Simulation summary

learned potential, on a structure that it relaxed and DFT didn't predicts that a (001) slab of Co5GeB2 in I4/mcm (slab: large) has an adsorption energy of COOH by a learned potential, on a structure that it relaxed and DFT didn't of -0.80 eV, an adsorption energy of HCOO by a learned potential, on a structure that it relaxed and DFT didn't of -1.16 eV and an adsorption energy of COOH less that of HCOO by a learned potential, on a structure that it relaxed and DFT didn't of 0.36 eV.